Calculated properties

InNiF$_{5}$ (space group #63) by r2SCAN → largest local magnetic moment (spin contribution) 1.790 μ_B
Ag2NiGaF7 (space group Imma) by PBE+U → largest local magnetic moment (spin contribution) 1.840 μ_B
FePb$_{2}$O$_{3}$F (space group #129) by r2SCAN → largest local magnetic moment (spin contribution) 3.990 μ_B
EuZnGe (space group P63/mmc) by PBE+U → largest local magnetic moment (spin contribution) 6.740 μ_B
CoAuNa$_{4}$O$_{5}$ (space group #63) by PBE+U → largest local magnetic moment (spin contribution) 2.970 μ_B
NbCrPbSrO$_{6}$ (space group #216), (001) biaxial strain, ε = -1.5% by PBE → largest local magnetic moment (spin contribution) 2.240 μ_B, strain-induced change in total energy 6.242 meV per atom, ⟨σ$_{∥}$⟩ (tension positive) -5.332 GPa
CoNaO$_{2}$ (space group #59), -1% uniaxial deformation along [001] by PBE → largest local magnetic moment (spin contribution) 1.593 μ_B, strain-induced change in total energy 0.623 meV per atom, applied uniaxial stress (σ > 0 for tension) -1.686 GPa
CrNiO$_{4}$ (space group #63), -1% uniaxial deformation along [100] by r2SCAN → largest local magnetic moment (spin contribution) 1.584 μ_B, strain-induced change in total energy 0.702 meV per atom, applied uniaxial stress (σ > 0 for tension) -1.908 GPa